With r2SCAN+SOC, we obtain for orthorhombic Cs<sub>3</sub>Pb<sub>2</sub>Br<sub>3</sub>Cl<sub>4</sub> in Immm a valence spin splitting of 0.00 meV, a valence spin splitting coefficient α of 0.00 eV Å, a conduction spin splitting of 0.00 meV and a conduction spin splitting coefficient α of 0.00 eV Å.